Computed values

compound, space group, functional, offset of the lowest direct gap above the band gap computed with DD-r²SCANH [eV]
KLu2AuO4, P-3m1, DD-r²SCANH with spin-orbit coupling, 0.00
alpha-Sr3(PO4)2, R-3m, DD-r²SCANH with spin-orbit coupling, 0.16